At the DFT-PBEsol level, GeYSbS4 (I-4m2) (2 GPa) shows a change in volume of -2.731 %.

At the DFT (r2SCAN) level, ZrTiO4 (zirconium titanate) (P-4m2) (10 GPa) shows a change in volume of -4.810 %.

According to PBE+D3(BJ), HAsTe3 (R-3) (1 GPa) has a change in volume of -1.700 %.

At the PBE+D3(BJ) level, InB2As3 (P-6m2) (1 GPa) shows a change in volume of -2.099 %.